CdI2 in P-3m1, sheet, 3 layers
functional: r2SCAN+D3(BJ)
ionization energy: 6.61 eV